ordered InP0.5As0.5 (P-4m2, No. 115) was studied in r2SCAN+rVV10, where its directionally averaged hole effective mass (harmonic mean) equals 0.100 m₀.
ordered In0.5Al0.25Ga0.25P0.5As0.5 (P1, No. 1) (2/2 SL) was studied in MS2, where its directionally averaged hole effective mass (harmonic mean) equals 0.165 m₀.
AgAlTe2 (I-42d, No. 122) was studied in r²SCAN, where its directionally averaged hole effective mass (harmonic mean) equals 0.312 m₀.
ordered WSSe0.75Te0.25 (Pm, No. 6) was studied in LDA, where its directionally averaged hole effective mass (harmonic mean) equals 0.835 m₀.
CdZnS2 (P-4m2) was studied in revPBE, where its directionally averaged hole effective mass (harmonic mean) equals 0.343 m₀.
Within r²SCAN, CdHg2Zn3S6 (Cm, No. 8) is found to have a directionally averaged hole effective mass (harmonic mean) of 0.324 m₀.
K2SeBr3Cl3 (R-3m, No. 166) (2/2 SL) was studied in GGA-PBE (remark: doubtful), where its directionally averaged hole effective mass (harmonic mean) equals 1.580 m₀.
VGeO4 (P-421m, No. 113) (2/2 SL) was studied in r²SCAN (remark: doubtful), where its directionally averaged hole effective mass (harmonic mean) equals 3.823 m₀.
HfSnCl8 (P-1) (2 + 2 superlattice) was studied in r²SCAN (remark: doubtful), where its directionally averaged hole effective mass (harmonic mean) equals 2.026 m₀.
Within GGA-PBE, ordered Al0.25In0.5Ga0.25N (Cm, No. 8) (1/1 SL) is found to have a directionally averaged hole effective mass (harmonic mean) of 0.280 m₀.